First-principles data

| formula | space group | case | theory | remark | result |
|---|---|---|---|---|---|
| an O vacancy near the interface of orthorhombic Hf0.5Zr0.5O2(100) on amorphous SiO2 | - | 2.1 Å into the amorphous SiO2 from interface 2, at a site bonded to 2 Si | HSE06 hybrid DFT | one site in one model | net spin moment (charge state 0) 0.00 μB; shortest distance across the vacancy, Si-Si (charge state 0) 2.41 Å |
| Rh | Fm-3m | Pd on Rh's site at the top of the slip by 1/6[11-2] on (111) | r2SCAN meta-GGA | not checked against measurements | segregation energy (on the site nearest the fault plane, negative if bound) -0.113 eV; change in the fault energy per 1% of sites (estimated for a dilute random solution) -3.7 mJ/m² |
| scission of CHNH* into CNH* and H* on γ-TiAl(110) terminated by Al | - | - | harmonic transition-state theory on rev-vdW-DF2 | this method missed its lab check on barriers | log10 of the forward rate constant in s⁻¹ (200 °C) 11.4; log10 of the forward rate constant in s⁻¹ (300 °C) 11.7; log10 of the forward rate constant in s⁻¹ (400 °C) 12.0; log10 of the backward rate constant in s⁻¹ (300 °C, per site at unit coverages) 7.8 |
| reaction AlH(CH₃)₂(g) + SiH₄(g) → Al(SiH₃)(CH₃)₂(g) + H₂(g) | - | - | ωB97X-D3(BJ) | - | Al-Si distance (new bond in the first product) 2.45 Å; Al-Si Mayer bond order (new bond in the first product) 0.90; Hirshfeld charge on the Al in the first product 0.51 e; H-H distance (new bond in the second product) 0.76 Å; H-H Mayer bond order (new bond in the second product) 1.00 |
| CH₃CCHCCH₂* on Ni/Si-terminated NiSi(111) | - | - | rev-vdW-DF2 | this method missed its lab check | formation energy (against CH4(g) and H2(g)) 4.01 eV |
| cubic boron monoarsenide | - | substitutional Sb on the B site (Sb_B) | r2SCAN with HSE06 band edges | a further charge may be stable | highest stable charge 2 e; lowest stable charge 0.00 e |
| a-Si₂N₂O | - | reaction Si-N + HBr → Si-Br + H-N of one molecule with one Si-N bond, at one 1.75 Å bond picked as typical, with the attacked Si bonded to 2 O and 2 N, and the leaving N to 3 Si at angles of 131° and 132° to the bond | rev-vdW-DF2 on r2SCAN+rVV10 geometries | barely checked against measurements; a learned potential made the glass; probably about 0.2 eV too low, to judge by coupled cluster on molecules | transition-state energy (relative to the free gas and the empty glass) 2.83 eV; activation barrier (from the molecule's lowest state beside the bond) 1.41 eV |
| amorphous indium gallium zinc oxide with an atomic ratio of In:Ga:Zn = 4:2:3 | - | O atom (bonded to 2 In and 1 Ga; to 1 In and 2 Ga without the defect; 3.43 Å from the defect) at interstitial H (charge +1; as a hydroxyl; nearest metals In at 2.7 Å, Ga at 2.7 Å, In at 2.8 Å, In at 2.8 Å and Ga at 3.2 Å) | r2SCAN meta-GGA | not checked against measurements; a learned potential made the glass; without the cell's charged background, about 0.2 eV higher per unit of positive charge; with the core hole its sign may differ | initial-state O 1s binding-energy shift (relative to its element's mean in the defect-free film) 0.00 eV; initial-state O 1s binding-energy shift (relative to the same atom without the defect) 0.24 eV |
| Si dangling bond (backed by two Si and one O) with added F near the interface of HfO2/nitrided SiO2 on Si(001) | - | 0.4 Å into the Si from interface 4, the lower (001) face of Si against SiO2 | r2SCAN meta-GGA | one site in one model; the site was built around H, so may be tight; a lower structure may be missing; not checked against measurements | binding energy (positive if bound) relative to a free F atom (charge 0 before and after) 6.32 eV; binding energy (positive if bound) relative to a free F atom (Fermi level at the VBM of Si) 6.32 eV; binding energy (positive if bound) relative to a free F atom (Fermi level at mid-gap of Si) 6.32 eV; binding energy (positive if bound) relative to a free F atom (Fermi level at the CBM of Si) 6.32 eV |
| polar dissociation of an isolated SiCl₂(PH₃) molecule to SiCl₂⁻ and PH₃⁺ by electron impact | - | - | PBE0-D3(BJ)//ωB97X-D3(BJ) | not checked against measurements | thermochemical threshold energy at 0 K 8.89 eV |
| Al(CH2CHCH2)I adsorbed on Al/Rh-terminated RhAl(110) | - | - | rev-vdW-DF2 | - | Al-I bond length within the adsorbate 2.68 Å |
| amorphous In-Ga-O with In:Ga = 3:1 | - | In atom (neighbours O at 2.11, 2.13, 2.24, 2.43, 2.63 and 2.63 Å; nearest metal Ga at 2.96 Å; 1.92 Å from the defect) with the most spin in its sphere at an O vacancy (charge +1; the missing O was bonded to 3 In and 1 Ga; nearest metals Ga at 1.7 Å, In at 1.9 Å, In at 2.4 Å, In at 3.2 Å and Ga at 3.4 Å) | HSE06 on r2SCAN geometries | a learned potential made the glass; it may ionize in a larger cell; this form is never the stable one in HSE06 | net s spin on the atom (in its PAW sphere) 0.109 electrons; net p spin on the atom (in its PAW sphere) 0.059 electrons; net d spin on the atom (in its PAW sphere) 0.006 electrons |
| an extra Ga atom in amorphous sp²-bonded BN | - | charge +1, mean over cells | HSE06 on r2SCAN geometries | not checked against measurements; the glass is a bond-switching model; may be too low, as a lower state was found | barrier to migrate 10 Å from its lowest site 3.14 eV |
| bare Ge(100), with buckled dimers (p(2×2)) | - | GeH4 adsorbed, 1.28 nm² cell | transition-state theory on optB88-vdW//r2SCAN+rVV10 | not checked against measurements | Arrhenius activation energy of molecular desorption (250 °C) 0.26 eV; log10 of the rate constant of molecular desorption in s⁻¹ (150 °C) 11.4; log10 of the rate constant of molecular desorption in s⁻¹ (250 °C) 12.0; log10 of the rate constant of molecular desorption in s⁻¹ (350 °C) 12.4; log10 of the rate constant of molecular desorption in s⁻¹ (450 °C) 12.6 |
| 3C-SiC (F-43m) with B on 0.926% of the C sites (4.5×10²⁰ cm⁻³) | - | periodic array of neutral dopants, at the undoped r2SCAN lattice, no spin-orbit coupling | r2SCAN meta-GGA | not checked against measurements; its carriers are neither clearly free nor bound; the valence band edge is ill-defined | calculated mean energy of the minority-spin impurity band in the gap (above the valence band edge) 0.12 eV; calculated bottom of the minority-spin impurity band in the gap (above the valence band edge) -0.03 eV; calculated top of the minority-spin impurity band in the gap (above the valence band edge) 0.22 eV; filling of the minority-spin impurity band in the gap 71 %; share on B of the minority-spin impurity band in the gap 16 %; share on B's neighbors of the minority-spin impurity band in the gap 16 % |
| baddeleyite (zirconium oxide) | - | O–Cl defect pair (Oᵢ–Cl_O), in its lowest form at each charge | DD-r2SCAN | not checked against measurements | lowest principal value of the elastic dipole (positive if it expands the crystal) (charge -1, Fermi level at the valence band top) 3.2 eV; middle principal value of the elastic dipole (positive if it expands the crystal) (charge -1, Fermi level at the valence band top) 13.1 eV; highest principal value of the elastic dipole (positive if it expands the crystal) (charge -1, Fermi level at the valence band top) 20.3 eV |
| lead–bismuth neutral-atom pair in isolation | - | lowest electronic state found | scalar-relativistic r2SCAN | - | highest occupied orbital energy (1 Å apart) -2.41 eV; highest occupied orbital energy (1.1 Å apart) -2.40 eV; highest occupied orbital energy (1.2 Å apart) -2.76 eV; highest occupied orbital energy (1.3 Å apart) -3.22 eV; highest occupied orbital energy (1.4 Å apart) -3.66 eV; highest occupied orbital energy (1.5 Å apart) -4.05 eV |
| OOH/Pt(111) adsorption system | - | - | optB88-vdW//rev-vdW-DF2 | the same calculation in rev-vdW-DF2 missed its lab check; some starts fell apart, so it may be short-lived | formation energy (against H2O(g) and H2(g)) 3.48 eV |
| gaseous Mo(N(CH3)2)4 | - | 10 Pa in 100 Pa of N2 | unimolecular rate theory on PBE0-D3(BJ) | the same calculation in ωB97M-V missed its lab check on main-group rates | log10 of an upper bound on the total one-step unimolecular decomposition rate in s⁻¹ (100 °C) -4.0; log10 of an upper bound on the total one-step unimolecular decomposition rate in s⁻¹ (200 °C) 0.7; log10 of an upper bound on the total one-step unimolecular decomposition rate in s⁻¹ (300 °C) 4.1; log10 of an upper bound on the total one-step unimolecular decomposition rate in s⁻¹ (400 °C) 6.2; temperature at which an upper bound on the total one-step unimolecular decomposition rate reaches 0.01 s⁻¹ 135 °C |
| silicon-doped tetragonal-phase HfO₂ (P42/nmc), doping level 6.25% of cation sites | - | clamped to the polar phase's (111) plane at -1% biaxial strain, in its own lowest orientation, one quasi-random Hf30Si2O64 cell | r2SCAN+rVV10 | the tetragonal cell is distorted, and is tetragonal only on average | effective coordination number of Si 4.0; mean bond length of Si 1.669 Å; effective coordination number of Hf 6.4; mean bond length of Hf 2.124 Å; effective coordination number of O 3.0; mean bond length of O 2.067 Å |
| β-Si₃N₄(0001) (NH₂: 6.0 nm⁻², NH: 6.0 nm⁻²) | - | band of the symmetric N-H stretch of weakly hydrogen-bonded NH2 bonded to Hf and Si (one mode per cell) at the reacting site after the step N-H* + Hf(OMe)4 → N-Hf(OMe)3* + MeOH, 1.5 nm² cell | rev-vdW-DF2 | the product may have lower forms | mean length of the stretching bonds 1.022 Å |
| pristine (100) face of TiN | - | ordered monolayer of the thiol C18H38S (R-SH → RS* + ½ H2, R = octadecyl), 3.74 molecules per nm², 1 per cell | BEEF-vdW on rev-vdW-DF2 geometries | this kind of calculation missed its lab check; such changes were mostly too negative | change in work function on coating 1.48 eV |
| interstitial O atom in the vicinity of the a-Al₂O₃/a-InGaZnO₄ interface | - | 3.9 Å into the amorphous InGaZnO4 from interface 1, bonded to 1 Ga + 2 O at charge +2, bonded to 1 Ga + 2 In at charge -2 | r2SCAN meta-GGA | one site in one model; its depth differs with its charge; the same calculation in HSE06 missed its lab check | effective correlation energy U (charge 0) 0.45 eV |
| carbon | Fd3̄m | (111) ISF, under 3% compressive strain along the plane's normal, counting the work against that constant stress | PBEsol on r2SCAN geometries | not checked against measurements | fault energy 498 mJ/m² |